Crystal & Space group & Functional & Result \\
\hline
CuMgMn3O8 & Cm & r2SCAN+U & energy above the ground-state hull 63 meV/atom; density 4.51 g/cc \\
Ta$_{2}$Rh$_{5}$Al & Pbam, orthorhombic & r2SCAN meta-GGA & σ$_{abs}$/V for a small spherical nanoparticle in water at λ = 400–700 nm 6.7 μm²/μm³; σ$_{abs}$/V for a small spherical nanoparticle in water at λ = 700–1350 nm 2.9 μm²/μm³ \\